Crystal & Theory & Remark & Proposed-path barrier height with the reactants adsorbed far apart as the zero of energy [eV] \\
\hline
surface reaction MoI$_2$* + H* ⟶ MoI* + HI* on the Mo(111) slab & rev-vdW-DF2 & this method missed its lab check; a much lower path may exist; no saddle was found on the path & 3.02 \\
surface reaction HI* + O* → OH* + I* on the Co(0001) surface & r²SCAN+rVV10//rev-vdW-DF2 & the same calculation in rev-vdW-DF2 missed its lab check; no saddle, as the path falls straight to the products; the top lies below the separated reactants or products & -0.03 \\
reaction TiI* + H* → Ti* + HI* on Si-terminated TiSi(210) (axes b < c < a) & rev-vdW-DF2 & this method missed its lab check; probably too high; no saddle, and the path may rise further & 2.36 \\
the reaction AlH3Cl* + RuCl3* → RuHCl3* + AlH2Cl* on Al-terminated RuAl(100) & rev-vdW-DF2 & this method missed its lab check; a bond is so stretched that an adsorbate may be little more than its pieces; the barrier may be far too high, as the path may not begin at the reactant's lowest pose; no saddle was found on the path & 0.82 \\
reaction Ru(EtCp)2* + O* → Ru(cyclo[C(CHCH3)CHCHCHCH])(EtCp)* + OH* on Ru(0001) & r²SCAN+rVV10//rev-vdW-DF2 & the same calculation in rev-vdW-DF2 missed its lab check; no saddle, and the path may rise further & 1.58 \\
*N$_2$H$_4$ + *Cl → *NH$_2$NH + *HCl over Mo/N-terminated β-phase Mo$_2$N(001) & rev-vdW-DF2 & this method missed its lab check; a lower minimum lies just before the saddle; no saddle, and the path may rise further & 1.53 \\